indium antimonide InSb, substitutional platinum on the indium site (Pt<sub>In</sub>) by DD-RSH-CAM (remark: this charge state isn't settled) => distance from the Pt atom to its nearest neighbour, Sb (charge +1) 2.57 Å, displacement of the Pt atom from the lattice site (charge +1) 0.13 Å